Computed values

Compound, Symmetry, Theory, Lattice constant a [Å], Lattice constant b [Å], Lattice constant c [Å]
yttrium tritelluride, "Cmcm, no. 63", revTPSS, 4.306, 25.630, 4.311